DFT results

formula, symmetry, case, method, result
TaSiC2, R3m, "(11-20) surface, 6.4 Å film", DFT-PBEsol, surface formation energy 2.1 J m-2
Nb3AsP2, Imm2, -, DFT (r2SCAN), N(E) within ~0.4 eV of E_F 0.239 states/eV per atom